[r2SCAN on HSE06 geometries] GaN, nitrogen vacancy complexed with scandium on the gallium site, charge -1, spin 1, about Cs symmetry, nucleus: Sc with 3 N at 2.11 to 2.13 Å, part of the defect and with the most spin (remark: not checked against measurements; the ground state is unsure; the sign means little, as η is near 1): ⁴⁵Sc quadrupolar coupling constant CQ = -9.36 MHz